Simulation summary

Q: What does rev-vdW-DF2 give for splitting of Mo(CH₃)Cl₂* into co-products MoCl₂* and CH₃* on the (110) face of molybdenum (remark: this method puts whole depositions too far uphill)?
A: The reaction energy relative to isolated adsorbed species, without coadsorbate interactions is -0.78 eV.

Q: What does r2SCAN+rVV10 give for the reaction Si-Si + H2 → Si-H + H-Si of one molecule with one Si-Si bond in hydrogenated amorphous silicon (a-Si:H) containing 10% hydrogen (H₁₂Si₁₀₈ supercell) (at one 2.33 Å bond picked as typical, with the attacked Si bonded to 4 Si, and the leaving Si to 4 Si at angles of 89°, 111° and 134° to the bond, before the molecule comes) (remark: a learned potential made the glass)?
A: The Bader charge on Si at the site of attack is 0.02 e and the partial charge (Bader) on the leaving Si is 0.10 e.

Task: estimate the r2SCAN with HSE06 band edges result for Cr in an interstitial position in baddeleyite (ZrO₂) (remark: a lower state may be missing; less sure for a partly filled d or f shell; a charge may not be stable; the host's gap may be too narrow).
Answer: ε(+/0) − E_v 4.64 eV, E_c − ε(+/0) 0.56 eV, ε(0/−) − E_v 4.83 eV and E_c − ε(0/−) 0.38 eV

Task: estimate the r2SCAN result for a Ga atom (neighbours O at 1.84, 1.85, 1.87 and 1.87 Å; nearest metal Ga at 2.89 Å; 4.46 Å from the defect) at an O vacancy (charge +1; the missing O was bonded to 3 Ga; nearest metals Ga at 1.9 Å, Ga at 2.3 Å, Zn at 2.8 Å, Ga at 3.0 Å and Zn at 3.4 Å) in amorphous Ga-Zn mixed oxide with a molar Ga-to-Zn ratio of 1:1 (remark: not checked against measurements; a learned potential made the glass; this method's Ga and In couplings were 30 to 70% too small in two measured radicals; the isotropic part lacks core polarization; this form is never the stable one in HSE06).
Answer: Fermi contact term of the ⁶⁹Ga nucleus 66.2 MHz, principal hyperfine parameter A_ii(⁶⁹Ga), smallest by absolute value 63.9 MHz, principal ⁶⁹Ga HFCC (middle in magnitude) 64.0 MHz and largest-magnitude ⁶⁹Ga A-tensor principal component 70.8 MHz

Q: What does harmonic transition-state theory on optB88-vdW//rev-vdW-DF2 give for the reaction Ru(acac)2(CO)2* → Ru(acac)(CO)2* + acac* on Al-terminated RuAl(100) (acac: acetylacetonate) (remark: the same calculation in rev-vdW-DF2 missed its lab check on barriers)?
A: The log10 k_f(200 °C) in s⁻¹ is 9.9, the log10 k_f(300 °C) in s⁻¹ is 10.8, the log10 k_f(400 °C) in s⁻¹ is 11.4, the log10 of the reverse reaction rate per site in s⁻¹ at unit coverages and 300 °C is -9.1 and the log10 of the reaction probability per gas-surface collision at 300 °C is 0.0.

Task: estimate the transition-state theory with Eckart tunneling on PW6B95-D3(BJ)//ωB97X-D3(BJ) result for the homogeneous gas reaction MoCl₅ + CH₃ → MoCl₄ + CH₃Cl (abstraction route) (remark: not checked against measurements; overstated, as the saddle lies below the reactants).
Answer: log₁₀ of the rate coefficient in cm³ molecule⁻¹ s⁻¹ at 100 °C in the high-pressure limit -13.5, log₁₀ of the rate coefficient in cm³ molecule⁻¹ s⁻¹ at 200 °C in the high-pressure limit -13.6, log₁₀ of the rate coefficient in cm³ molecule⁻¹ s⁻¹ at 300 °C in the high-pressure limit -13.7 and log₁₀ of the rate coefficient in cm³ molecule⁻¹ s⁻¹ at 400 °C in the high-pressure limit -13.7

Q: What does r2SCAN on r2SCAN+rVV10 geometries give for an F atom (bonded to Ir of the surface) of reacted SF4 (split into F3S (on Ir) and F (on Ir)) on bare Ir(111) (coverage 0.98 per nm²) (remark: other products may be lower)?
A: The Bader charge on F in the ground state is -0.57 e, the Bader charge of F with the core hole (hole charge included) is 0.01 e and the screening electrons gained by the adsorbate with the core hole (Bader count, which overstates charge transfer) is 0.47.

Q: What does ωB97M-V//ωB97X-D3(BJ) give for gaseous TaMe3 (name: trimethyltantalum) (remark: not checked against measurements; a ground state's spin is unsure)?
A: The VDE of the anion is 0.49 eV.

Task: estimate the DD-r2SCAN result for a missing O atom in monoclinic HfO₂ [P2₁/c] (oxygen site having 3 hafnium neighbours, mean distance 2.08 Å, excess of spin-up over spin-down worth 0 μB at charge +2 and 1 μB at charge +1) (remark: such barriers missed their lab check, and real ones can be far lower).
Answer: Marcus-theory energy barrier to electron capture, initial charge +2 0.29 eV

Q: What does PBE0-D3(BJ)/SMD//B3LYP-D4 give for Si-Si oxidation in Si(GeH₃)₂(OH)-SiH₃ (SiGe model cluster) by H₂O₂(aq) (1 M etchant, +3 explicit H2O, multi-step oxidation) (remark: this method missed its lab check)?
A: The Gibbs free energy of association of the separated reactants into the reactant complex at 25 °C is 15.7 kJ/mol, the ΔG(INT) vs. separated reactants (adduct, 25 °C) is 74.1 kJ/mol, the ΔG(TS2) vs. separated reactants (Si–O formation, Si–Si and O–O scission, H transfer, 25 °C) is 97.2 kJ/mol and the relative free energy of the product complex (PC) at 25 °C, with the sum of the isolated reactants set to zero is -477.2 kJ/mol.

Q: What does HSE06 give for O_i near the a-HfO₂/a-InGaZn₄O₇ interface (z = 4.3 Å into a-HfO₂ (z = 0 at interface 1), bonding neighbors: q = +2, 2 Hf + 1 O, and q = -2, 3 Hf) (remark: one site in one model; a metastable level; the glass itself may hold the carrier; not converged with the cell's size; this method missed its lab check)?
A: The thermodynamic transition level ε(+2/0) relative to the valence band maximum of amorphous InGaZn₄O₇ is 0.97 eV, the thermodynamic transition level ε(-1/-2) relative to the valence band maximum of amorphous InGaZn₄O₇ is 1.48 eV, the E_CBM(a-InGaZn₄O₇) − ε(-1/-2) is 0.99 eV, the thermodynamic transition level ε(-1/-2) relative to the valence band maximum of amorphous HfO₂ is 1.31 eV and the E_CBM(a-HfO₂) − ε(-1/-2) is 4.24 eV.

Q: What does r2SCAN+rVV10 give for a self-standing CeO₂(110) film of 8 cationic layers derived from the bulk Fm-3m fluorite structure (double-sided HF adsorption, 2 per side per 42 Å² cell) (remark: not checked against measurements; sensitive to the arrangement of H)?
A: The cation interlayer distance d_1,2, counted from the higher-vacuum-level face is 1.903 Å, the cation interlayer distance d_2,3, counted from the higher-vacuum-level face is 1.929 Å, the cation interlayer distance d_3,4, counted from the higher-vacuum-level face is 1.916 Å, the cation interlayer distance d_4,5, counted from the higher-vacuum-level face is 1.927 Å, the cation interlayer distance d_5,6, counted from the higher-vacuum-level face is 1.901 Å and the cation interlayer distance d_6,7, counted from the higher-vacuum-level face is 1.967 Å.

Task: estimate the r2SCAN+rVV10 result for one Ar atom in amorphous SiCN:H dielectric whose H atomic fraction is 39% (represented by Si₃₆N₂₂C₂₈H₅₄) (at the minimum-energy site of one simulation cell, centre 2.23 Å from the closest atom of the guest-free glass, closest contact Ar···H = 2.72 Å) (remark: not checked against measurements; the glass is a bond-switching model).
Answer: E(host + dissolved gas) − E(host) − E(free gas) -0.15 eV and solution-energy zero-point correction ΔE_ZPE 0.01 eV

Task: estimate the HISS result for nitrogen incorporated in place of oxygen in an amorphous InGaZnO₄ network quenched at 270 kelvin per picosecond (O site with initial bond lengths O–Ga = 1.87 and 1.92 Å, O–In = 2.18 Å, O–Zn = 2.22 Å) (remark: a learned potential made the glass; not checked against measurements, and a related check on crystals missed; one site in one model; may include the glass's own relaxation).
Answer: E_c − ε(+/−) 1.32 eV and ε(+/−) − E_v 1.86 eV

Task: estimate the HSE06 ΔSCF on r2SCAN+rVV10 geometries result for an F atom (in C2HF3O2; bonded to C; one of 3 alike) of reacted CF3COOH (inserted into a surface Si-Si bond) on 2×1-reconstructed Si(100) slab with both atoms of every dimer singly Cl-terminated (adsorbed at a surface density of 0.85 × 10¹⁴ per cm²) (remark: other products may be lower).
Answer: F 1s XPS binding energy referred to the vacuum level of the surface before adsorption and calibrated to a single measured peak 693.16 eV

Q: What does RPBE give for L12 ScAl₃ [Pm3̄m] (remark: not checked against measurements)?
A: The electron-phonon mass enhancement parameter λ is 0.209, the transport e-ph coupling strength λ_tr is 0.216 and the Allen-Dynes logarithmic average phonon frequency is 27.6 meV.

Task: estimate the r2SCAN+rVV10//rev-vdW-DF2 result for MoNF₄ on Mo/N-terminated β-Mo₂N(001) (remark: the same calculation in rev-vdW-DF2 missed its lab check).
Answer: formation energy relative to Mo(s), HF(g), NH₃(g) and H₂(g) -5.74 eV

Task: estimate the DD-PBE0 on HSE06 geometries result for the complex formed by a missing O atom and Al at the Si position in alpha-quartz SiO₂ [P3₂21] (charge 0, spin 1/2, about C1 symmetry, nucleus: Al with 3 O at 1.67 to 1.69 Å, part of the defect, 3.09 Å from the atom with the most spin) (remark: this charge is never the stable one).
Answer: ²⁷Al nuclear quadrupole coupling constant (NQCC) 27.2 MHz and Voronoi spin population of the atom 0.157 electrons

Q: What does r2SCAN+rVV10 give for the reaction Si-Si + HF → Si-F + H-Si of one molecule with one Si-Si bond in amorphous hydrogenated silicon-rich nitride (SiN:H) with 13 atomic percent hydrogen (simulation cell Si₅₂N₅₆H₁₆) (at one 2.6 Å bond picked for a low transition state, with the attacked Si bonded to 2 N and 2 Si, and the leaving Si to 1 N and 3 Si at angles of 109°, 112° and 126° to the bond, in the product) (remark: the glass is a bond-switching model)?
A: The Bader charge on Si at the site of attack is 2.34 e, the partial charge (Bader) on the leaving Si is 1.70 e, the AIM charge on the fluorine atom from the reactant molecule is -0.87 e and the net atomic charge of the transferred H from Bader analysis is -0.66 e.

Q: What does harmonic transition-state theory on rev-vdW-DF2 give for SiI₂N(C(CH₃)(NCH(CH₃)₂))(CH(CH₃)₂)* dissociation to SiI₂* + iPr-MeAMD* over the nickel-terminated (100) facet of δ-Ni₂Si (lattice constants b < a < c) (iPr-amd: N,N'-diisopropylacetamidinate) (remark: this method missed its lab check on barriers)?
A: The log10 k_f(200 °C) in s⁻¹ is 8.6, the log10 k_f(300 °C) in s⁻¹ is 9.2 and the log10 k_f(400 °C) in s⁻¹ is 9.7.

Task: estimate the ωB97M-V//r2SCAN+rVV10 result for the reaction O-H* + Ru(dmbd)(CO)3 → O-Ru(CO)3(dmbd·H)* (Ru(dmbd)(CO)3 = tricarbonyl(2,3-dimethylbutadiene)ruthenium) on β-Si₃N₄(0001) with 6.0 × 10¹⁴ cm⁻² OH and 6.0 × 10¹⁴ cm⁻² NH (lateral cell area: 1.50 nm²) (remark: r2SCAN+rVV10 missed its lab check on barriers; the saddle may be that of another motion; the slab has a lower form).
Answer: surface reaction barrier starting from the adsorbed state 1.23 eV and apparent activation energy relative to the separated reactants 0.52 eV

Task: estimate the HSE06 on r2SCAN geometries result for an In atom (bonded to 5 O and 1 H; to 6 O without the defect; 1.99 Å from the defect) at interstitial H (charge -1; as H on metal; nearest metals In at 1.9 Å, In at 2.0 Å, In at 2.4 Å, Ga at 2.7 Å and Ga at 3.2 Å) in amorphous In-Ga mixed oxide with a molar In-to-Ga ratio of 2:1 (remark: such values missed their lab check, which had only other elements; a learned potential made the glass; usually not the lowest form at this charge).
Answer: C_Q (e²qQ/h) of ¹¹⁵In 218 MHz

Q: What does PBEsol on HSE06 geometries give for the complex formed by a missing Si atom and a missing C atom in β-SiC (3C polytype, charge -1, spin 1/2, about Cs symmetry, nucleus: Si with 4 C at 1.88 to 1.89 Å, 4.62 Å from the atom with the most spin)?
A: The Voronoi spin population of the atom is 0.004 electrons.

Task: estimate the B2GP-PLYP-D3(BJ)//ωB97X-D3(BJ) result for the gas-phase dissociative ionization e⁻ + TiCl4(SMe2) → TiCl3(SMe2) + Cl⁺ + 2 e⁻ (remark: not checked against measurements).
Answer: 0 K thermochemical threshold energy 16.32 eV